{"formula": "an O vacancy in amorphous In-Ga-Zn oxide (In:Ga:Zn = 2:1:2)", "case": "161-atom sample no. 7", "xc": "DD-PBE0 + transition-state theory with r2SCAN prefactors", "remark": "a learned potential made the glass; not checked against measurements; the highest saddle's energy is only estimated", "log10 D (cm²/s) at 100 °C, E_F at the CBM, with trapping in charge state 0": -24.1, "log10 D (cm²/s) at 200 °C, E_F at the CBM, with trapping in charge state 0": -18.9, "log10 D (cm²/s) at 300 °C, E_F at the CBM, with trapping in charge state 0": -15.6, "log10 D (cm²/s) at 400 °C, E_F at the CBM, with trapping in charge state 0": -13.2}
{"formula": "O vacancy in amorphous Ga–Zn–O with a cation ratio Ga:Zn of 5:1", "case": "model 2 (174 atoms/cell)", "xc": "HSE06 (relaxed in HSE06) + transition-state theory with r2SCAN prefactors", "remark": "a learned potential made the glass; not checked against measurements", "common logarithm of the defect's diffusion coefficient in cm² s⁻¹, charge state +2, 100 °C": -23.4, "common logarithm of the defect's diffusion coefficient in cm² s⁻¹, charge state +2, 200 °C": -18.7, "common logarithm of the defect's diffusion coefficient in cm² s⁻¹, charge state +2, 300 °C": -15.7, "common logarithm of the defect's diffusion coefficient in cm² s⁻¹, charge state +2, 400 °C": -13.6}
{"formula": "amorphous InGaZnO4 with an O vacancy, quenched at a rate of 270 K/ps", "case": "model 1 (168 atoms/cell)", "xc": "r2SCAN + transition-state theory", "remark": "a learned potential made the glass; not checked against measurements; corrected for the glass's own relaxation", "common logarithm of the defect's diffusion coefficient in cm² s⁻¹, charge state +2, 100 °C": -20.7, "common logarithm of the defect's diffusion coefficient in cm² s⁻¹, charge state +2, 200 °C": -16.6, "common logarithm of the defect's diffusion coefficient in cm² s⁻¹, charge state +2, 300 °C": -13.9, "common logarithm of the defect's diffusion coefficient in cm² s⁻¹, charge state +2, 400 °C": -12.0}
{"formula": "H_i defect in amorphous In-Ga oxide, cation ratio In:Ga = 1:2", "case": "model 4 (180 atoms/cell)", "xc": "DD-PBE0 + transition-state theory with r2SCAN prefactors", "remark": "a learned potential made the glass; the activation energy is too high, to judge by measurements", "common logarithm of the defect's diffusion coefficient in cm² s⁻¹, charge state +1, 100 °C": -22.4, "common logarithm of the defect's diffusion coefficient in cm² s⁻¹, charge state +1, 200 °C": -18.1, "common logarithm of the defect's diffusion coefficient in cm² s⁻¹, charge state +1, 300 °C": -15.2, "common logarithm of the defect's diffusion coefficient in cm² s⁻¹, charge state +1, 400 °C": -13.2}